First-principles data

crystal; symmetry; system; theory; remark; result
cubic BaFeO3; Pm-3m; Al on the Fe site (AlFe), substitution level 1/7; PBEsol+DMFT; -; "largest lasting moment of a d shell in the paramagnet 3.681 μB; largest instantaneous moment of a d shell 3.842 μB"
TiAl2; Pmmn; neutral H interstitial, 24-atom cell, Al-rich; r²SCAN; -; formation energy -0.59 eV
Hf3PtAl3Ge2; P-62m; -; GGA-PBEsol; -; formation energy -0.68 eV per atom
SnSi2N4; Pm; Sb on the Si site (SbSi) (site 3 of 4), substitution level 1/8; MS2; -; "net spin moment of the cell 1 μB; largest spin moment on one atom 0.315 μB"
Nb4MoCN4; P3m1; vanadium on the Nb site (site 2 of 4), substitution level 1/16; HSE; -; substitution energy 0.32 eV
Sn2Si3GeSe12; P1; -; r²SCAN; -; formation energy -0.40 eV per atom
Rh2CuAl; P4/mmm; neutral Al-on-Rh antisite defect (AlRh), 32-atom supercell, referenced to the pure elements; r²SCAN; -; formation energy -0.41 eV
Ti6PdBi; Pm-3; neutral Bi vacancy (VBi), 32-atom supercell; r²SCAN; -; "mean outward shift of the defect site's first shell of neighbours -0.046 Å; largest shift of a host atom 0.046 Å"
Pd2Au; I4/mmm; Cd on the Au site (CdAu), substitution level 1/9; r2SCAN+SOC; -; density of states within about 0.4 eV of the Fermi level 1.047 states/eV per atom
(100) MgYSn2 surface; I4/mmm; d_slab = 4.5 Å; r²SCAN; -; work function 3.21 eV
TiV2Mo; -; (110)-oriented slab, ~9 Å thick, outermost Ti replaced by Ta; HSE; -; density of states within about 0.2 eV of the Fermi level 0.911 states/eV per atom
CsRbV2N4; F-43m; -; GGA-PBEsol; doubtful: the cell and its end members may not have kept one structure; energy of mixing from RbVN2 and CsVN2 in the I-42d structure 2.172 meV/atom